Calculations on In<sub>6</sub>P<sub>5</sub>As [#25] with LAK yield a calculated widest band gap in the vicinity of the Fermi level of 1.324 eV and a calculated HOMO-LUMO gap of 1.324 eV.
With HLE16, we obtain for the (110) surface of magnesium zinc telluride (MgZn<sub>2</sub>Te<sub>3</sub>) [#20] (11.8 Å film) a conduction band minimum below the vacuum level of 4.38 eV.
Calculations on barium copper nickel phosphide (BaCuNiP<sub>4</sub>) [#119] with r2SCAN yield a volume of 18.1 Å³ per atom.
Calculations on a neutral Mg-site vacancy (site 3 of 5) in magnesium silicide (Mg<sub>15</sub>Si) [#187] (48-atom cell) with HSE03 (remark: doubtful) yield an electronic DOS in a window of about ±0.4 eV centered on the Fermi energy of 0.356 states/eV per atom.
Calculations on Ga<sub>6</sub>Al<sub>2</sub>N<sub>3</sub>As<sub>5</sub> [#1] with HSE06 (remark: doubtful: the step to a band edge, which was taken from another method's bands, may not hold here) yield a calculated HOMO-LUMO gap of 0.123 eV.
With MS-B86bl, we obtain for Zr3SOSe3Te [Cm] (remark: doubtful: it includes the strain energy of another functional's geometry) an E<sub>f</sub> of -1.57 eV atom⁻¹.
With PET-OMat-S (machine-learned potential), we obtain for scandium nickel germanide (ScNi<sub>2</sub>Ge<sub>3</sub>) [#139] a volume of 15.8 Å³ per atom.
Calculations on the (11-20) surface of barium calcium gold arsenide (BaCaAu<sub>2</sub>As<sub>2</sub>) [#164] (11.1 Å film) with LDA yield a workfunction of 3.75 eV.
With AM05, we obtain for a neutral Al antisite on the Nb site (15-fold site) in niobium aluminum carbide (Nb<sub>3</sub>AlC) [#63] (30-atom cell) an electronic DOS in a window of about ±0.4 eV centered on the Fermi energy of 0.479 states/eV per atom.
Calculations on the (100) surface of Ta-Mo compound Ta<sub>4</sub>Mo<sub>3</sub> [#12] (15.2 Å film) with optB86b-vdW yield a workfunction of 4.29 eV.
Calculations on Cd substituting for Mg (site 7 of 7) in Mg-Zr-Al compound Mg<sub>14</sub>ZrAl [#38] (1.79% Cd) with HSE06 yield an electronic DOS in a window of about ±0.4 eV centered on the Fermi energy of 0.409 states/eV per atom.
With r2SCAN, we obtain for rubidium rhenium bromide (Rb<sub>2</sub>ReBr<sub>6</sub>) [#225] (remark: not the ground state) an E<sub>f</sub> of -1.36 eV atom⁻¹.
With PBEsol+U, we obtain for the (100) surface of copper niobate (CuNb<sub>2</sub>O<sub>6</sub>) [#2] (14.6 Å film) (remark: not the ground state) a conduction band minimum below the vacuum level of 5.03 eV.
Calculations on a neutral B interstitial defect in Sb<sub>3</sub>Te<sub>2</sub>S [#164] (48-atom cell) with r2SCAN+D3(BJ) (remark: doubtful: the moment doesn't fit the electron count, so bands are partly filled on this k-mesh) yield a total spin moment m<sub>s</sub> of the cell of 0.640 μB and a highest spin magnetic moment among all atomic sites of 0.055 μB.
With PBEsol, we obtain for barium magnesium zinc germanide (BaMg<sub>2</sub>Zn<sub>2</sub>Ge<sub>2</sub>) [#166] a volume of 21.3 Å³ per atom.
With HSEsol, we obtain for Cl substituting for S (4-fold site) in trivanadium tetrasulfide (V<sub>3</sub>S<sub>4</sub>) [#176] (6.25% Cl) an electronic DOS in a window of about ±0.4 eV centered on the Fermi energy of 0.186 states/eV per atom.
With r2SCAN+D3(BJ), we obtain for NbSeTe [#160] an E<sub>f</sub> of -0.75 eV atom⁻¹.
With r2SCAN, we obtain for zirconium platinum nitride (Zr<sub>3</sub>PtN) [#63] an E<sub>f</sub> of -1.37 eV atom⁻¹.
Calculations on a neutral C interstitial in AuAgSb [F-43m] (24-atom cell, from the pure elements) with r2SCAN yield a formation enthalpy of 5.35 eV.
Calculations on the (100) surface of barium ruthenium zinc phosphide (BaRuZnP) [#129] (4.0 Å film) with HSE06 (remark: doubtful: it includes the strain energy of another functional's geometry) yield a specific surface energy of 1.05 J/m².
Calculations on the (100) surface of MnNi2Zn [I4/mmm] (7.5 Å film) with WC (remark: doubtful: it includes the strain energy of another functional's geometry) yield a specific surface energy of 2.45 J/m².
With HSE06, we obtain for a neutral In-site vacancy in Pt-Ag-In compound Pt<sub>6</sub>AgIn [#123] (32-atom cell) an electronic DOS in a window of about ±0.4 eV centered on the Fermi energy of 0.656 states/eV per atom.
Calculations on a neutral As antisite on the Zn site in La<sub>2</sub>CdZnAs<sub>2</sub>O<sub>2</sub> [#115] (32-atom cell) with HSE06 yield a calculated widest band gap in the vicinity of the Fermi level of 0.443 eV, a total spin moment m<sub>s</sub> of the cell of 1 μB and a highest spin magnetic moment among all atomic sites of 0.317 μB.
With r2SCAN, we obtain for Ni substituting for Nb in rhombohedral perovskite potassium niobate (11.1% Ni) (remark: doubtful) a total spin moment m<sub>s</sub> of the cell of 0.999 μB.